Formula  Case  Method  Remark  log10(k$_∞$/cm³ molecule⁻¹ s⁻¹) at 100 °C  log10(k$_∞$/cm³ molecule⁻¹ s⁻¹) at 200 °C  log10(k$_∞$/cm³ molecule⁻¹ s⁻¹) at 300 °C  log10(k$_∞$/cm³ molecule⁻¹ s⁻¹) at 400 °C
gas-phase oxygen transfer Ir(C2H4)Cp + N2O → IrO(C2H4)Cp + N2  -  transition-state theory with Eckart tunneling on r2SCAN-D4//ωB97X-D3(BJ)  the same calculation in ωB97M-V missed its lab check on rates; spin-contaminated  -14.9  -14.7  -14.5  -14.3
gas-phase formation of SiBr$_3$CH$_3$ and Al(CH$_3$)$_2$Br from SiBr$_4$ and Al(CH$_3$)$_3$ via ligand exchange  -  transition-state theory with Eckart tunneling on PBE0-D3(BJ)//ωB97X-D3(BJ)  not checked against measurements  -25.0  -22.9  -21.4  -20.4
gas-phase oxidative addition Rh(C2H4)Cp + H2 → RhH2(C2H4)Cp  -  transition-state theory with Eckart tunneling on CCSD(T)//ωB97X-D3(BJ)  the same calculation in ωB97M-V missed its lab check on rates; in ωB97M-V at 300 °C it's limited by collisions, so only an upper bound; overstated, as the saddle lies below the reactants; may be far slower at low pressure; its basis overbinds saddles with such heavy atoms, so the barrier is probably too low  -8.8  -8.8  -8.7  -8.7
the gas-phase reaction WCl5 + Si(OH)(CH3)(OSiH3)2 → W(OSi(CH3)(OSiH3)2)Cl4 + HCl  second reactant: a molecular model of a silanol beside a methyl; surface modeled: a low-k organosilicate  transition-state theory with Eckart tunneling on PBE0-D3(BJ)//ωB97X-D3(BJ)  not checked against measurements; overstated, as the saddle lies below the reactants; strong spin-orbit coupling is left out  -13.8  -14.4  -14.8  -15.0
gas-phase oxidative addition Rh(C2H4)Cp + NH3 → RhH(C2H4)(NH2)Cp  -  transition-state theory with Eckart tunneling on r2SCAN-D4//ωB97X-D3(BJ)  the same calculation in ωB97M-V missed its lab check on rates; may be far slower at low pressure  -14.4  -14.2  -14.1  -13.9
addition reaction MoOCl$_4$ + BCl$_3$ → Mo(BCl$_2$O)Cl$_5$ in the gas phase  -  transition-state theory with Eckart tunneling on ωB97M-V//ωB97X-D3(BJ)  not checked against measurements; may be far slower at low pressure  -23.7  -22.0  -20.8  -20.0
gas-phase ligand exchange Ru(C2H5)Cp(CO)2 + Al(CH3)2Cl → RuCpCl(CO)2 + Al(C2H5)(CH3)2  -  transition-state theory with Eckart tunneling on PW6B95-D3(BJ)//ωB97X-D3(BJ)  not checked against measurements  -31.0  -27.8  -25.7  -24.2
gas-phase abstraction Cu(iPr-amd) + OH → Cu(CH3CH(CH3)NC(CH2)NCH(CH3)CH3) + H2O  iPr-amd: N,N'-diisopropylacetamidinate  transition-state theory with Eckart tunneling on r2SCAN-D4//ωB97X-D3(BJ)  not checked against measurements; overstated, as the saddle lies below the reactants; the pair may be trapped as a complex  -9.3  -9.2  -9.2  -9.1
AlH(CH$_3$)$_2$ + CH$_3$ → AlH(CH$_2$)(CH$_3$) + CH$_4$ (abstraction, gas phase)  -  transition-state theory with Eckart tunneling on PW6B95-D3(BJ)//ωB97X-D3(BJ)  -  -17.2  -16.4  -15.8  -15.3
addition reaction VOCl$_3$ + SiH$_4$ → VH(SiH$_3$O)Cl$_3$ in the gas phase  -  transition-state theory with Eckart tunneling on PBE0-D3(BJ)//ωB97X-D3(BJ)  not checked against measurements; may be far slower at low pressure  -27.0  -24.1  -22.1  -20.8
gas-phase protolysis Rh(CH2CHCHCH2)Cp + N2H4 → Rh(CH2CHCHCH2)(NH2NH) + CpH  -  transition-state theory with Eckart tunneling on PBE0-D3(BJ)//ωB97X-D3(BJ)  the same calculation in ωB97M-V missed its lab check on rates  -33.4  -29.5  -26.9  -25.1
protolysis reaction MoCl4(g) + (CH3)2NNH2(g) → Mo(CH3N(CH3)NH)Cl3(g) + HCl(g)  -  transition-state theory with Eckart tunneling on PW6B95-D3(BJ)//ωB97X-D3(BJ)  the same calculation in ωB97M-V missed its lab check on rates; overstated, as the saddle lies below the reactants  -12.1  -12.7  -13.1  -13.3
gas-phase reaction HfI4 + HOSiH2OSiH2OH → Hf(OSiH2OSiH2OH)I3 + HI  path: proton relay through the neighboring OH; second reactant: a molecular model of a pair of neighbouring silanols; surface modeled: silica  transition-state theory with Eckart tunneling on PBE0-D3(BJ)//ωB97X-D3(BJ)  not checked against measurements; the direct proton transfer may be lower; overstated, as the saddle lies below the reactants  -12.6  -13.4  -13.9  -14.2
gas-phase ligand exchange Pt(acac)2 + Si2H6 → PtH(acac) + CH3C(O)CHC(CH3)OSiH2SiH3  acac: acetylacetonate  transition-state theory with Eckart tunneling on ωB97M-V//ωB97X-D3(BJ)  not checked against measurements  -27.3  -24.5  -22.6  -21.3
the gas-phase silylation BCl3 + SiH2Cl2 → BCl2SiHCl2 + HCl  -  transition-state theory with Eckart tunneling on ωB97M-V//ωB97X-D3(BJ)  not checked against measurements  -40.7  -35.1  -31.5  -28.8
gas-phase formation of NbH(CH$_3$O)$_4$ and CH$_3$OSiH$_2$SiH$_3$ from Nb(CH$_3$O)$_5$ and Si$_2$H$_6$ via ligand exchange  -  transition-state theory with Eckart tunneling on ωB97M-V//ωB97X-D3(BJ)  not checked against measurements  -19.9  -19.0  -18.4  -18.0